First-principles data

formula & system & functional & remark & core-level O 1s binding energy (from the vacuum level of the adsorbate-free surface, calibrated to one measured line) [eV] & core-level O 1s binding-energy shift (relative to the substrate's own line) [eV] \\
\hline
hydroxylated monoclinic HfO2(-111), with 2.3 terminal OH and 2.3 bridging OH per nm² & surface O atom (bonded to 3 Hf, and to Hf of the adsorbate; 1.3 Å below the adsorbate-free surface's top heavy atom) beside the adsorbed product of the step O-Hf(OtBu)3* + H2O → O-Hf(OH)(OtBu)2* + tBuOH (earlier: Hf(OtBu)4 binds at O-H and loses OtBu as tBuOH), coverage 0.76 per nm² & HSE06 ΔSCF on r2SCAN+rVV10 geometries & its lab check passed, but had no case like this; the product may have lower forms & 535.36 & 0.16 \\